Task: estimate the HSE06 result for the (010) face of BiCuS₃Sr (P2₁/m) (t_film = 7.9 Å).
Answer: electron affinity 2.91 eV

Q: What does PBEsol give for the (112̄0) face of As₂MgO₆ (P3̄1m) (t_film = 7.2 Å)?
A: The electron affinity is 5.77 eV.